First-principles data

MoCl6 (P-31m), at 0.5 GPa
functional: evGW0@r2SCAN
computed smallest valence-to-conduction band gap at the same k-point: 2.792 eV

monoclinic CdBH5 (C2/c), -1.5% biaxial strain in (001), no Poisson relaxation
functional: DFT-HSE06
computed smallest valence-to-conduction band gap at the same k-point: 3.647 eV
reciprocal of the direction-averaged inverse hole effective mass: 0.974 m_0

tetragonal PbSr4O5 (I4)
functional: DFT (LDA)
computed smallest valence-to-conduction band gap at the same k-point: 2.986 eV

LaScGeN2O2 (P3m1)
functional: DFT-HSE06
computed smallest valence-to-conduction band gap at the same k-point: 2.722 eV

orthorhombic Ga2BaSe4 (Cccm), +2.25% biaxial strain in (010), no Poisson relaxation
functional: PBEsol+D3(BJ)
computed smallest valence-to-conduction band gap at the same k-point: 2.036 eV

hexagonal antimony selenobromide (P63mc), at the lattice parameters of SbSeCl
functional: HSE06+D3
computed smallest valence-to-conduction band gap at the same k-point: 1.358 eV
Voigt–Reuss–Hill shear modulus: 14.95 GPa
E_Hill: 38.34 GPa
elastic constant C11: 65.57 GPa
elastic constant C12: 26.23 GPa
elastic constant C13: 15.09 GPa

wurtzite AlP (P63mc), -0.75% biaxial strain in the (0001) plane
functional: GW (G0W0@PBEsol)
computed smallest valence-to-conduction band gap at the same k-point: 3.432 eV
experiment: unstrained AlP (F-43m): smallest direct gap = 3.62 eV

hexagonal Sc2TlRbS4 (P-6m2)
functional: HSEsol
computed smallest valence-to-conduction band gap at the same k-point: 3.092 eV

monoclinic Au3CuRb4O8 (Cm), under 1.5 GPa pressure
functional: DFT-HSE06
remark: doubtful: two programs disagree under PBEsol
computed smallest valence-to-conduction band gap at the same k-point: 2.463 eV

trigonal Al6Se5S (P3m1)
functional: N12-SX
computed smallest valence-to-conduction band gap at the same k-point: 3.202 eV

triclinic C6H6Br2N2O (P-1)
functional: DD-RSH-CAM
computed smallest valence-to-conduction band gap at the same k-point: 5.431 eV

zinc-blende cadmium selenide (F-43m), (110) plane strained biaxially by +2.4%
functional: evGW0@r2SCAN
computed smallest valence-to-conduction band gap at the same k-point: 1.421 eV
experiment: unstrained CdSe (zincblende, F-43m): band gap = 1.7 eV (300 K)

monoclinic AuNaCaGeS4 (C2), -4.5% biaxial strain in (010), no Poisson relaxation
functional: DFT-r2SCAN
computed smallest valence-to-conduction band gap at the same k-point: 1.836 eV

rhombohedral Ge7S2SeTe4 (R3m)
functional: DFT-HSE06
computed smallest valence-to-conduction band gap at the same k-point: 0.895 eV

monoclinic mercurous sulfate (P2/c), (001) plane strained biaxially by +2.4%
functional: HSE06@PBE
computed smallest valence-to-conduction band gap at the same k-point: 3.867 eV

orthorhombic TlCs2Br3 (Immm)
functional: DFT-HSE06
computed smallest valence-to-conduction band gap at the same k-point: 4.750 eV